{"compound": "amorphous InGaZnO4 (cooled at 3 K/ps)", "system": "O atom (bonded to 1 Ga and 3 Zn; 3.76 Å from the defect) at interstitial H (charge -1; as a hydroxyl; nearest metals In at 2.5 Å, In at 2.5 Å, In at 2.7 Å, Zn at 2.8 Å and Zn at 2.8 Å)", "method": "HSE06 on r2SCAN geometries", "remark": "such values missed their lab check; a learned potential made the glass; it may ionize in a larger cell; metals trap two of the electrons, and in HSE06 such forms are almost never as stable as charge +1; includes a lasting rearrangement of the glass", "¹⁷O quadrupolar coupling constant C_Q [MHz]": 2.60}